Calculated properties

[rev-vdW-DF2] MgCp2 adsorbed on Ru(0001), with a quarter layer of O in hcp hollows (2×2), coverage 0.99 per nm², intact (remark: partly dissociated, with a bond stretched by over 18%): shortest bond from adsorbate Mg to surface O = 1.99 Å
[r²SCAN+rVV10] MgCp2 adsorbed on amorphous SiO2 with 4.1 OH per nm², molecularly adsorbed at 0.69 per nm² (remark: partly dissociated, with a bond stretched by over 18%; one small patch, and a learned potential made the glass; the surface is metastable, as it has a lower form): shortest bond from adsorbate Mg to surface O = 2.04 Å, largest Mg-C bond length change upon adsorption = 1.261 Å, largest adsorption-induced change in C-C bond length = -0.018 Å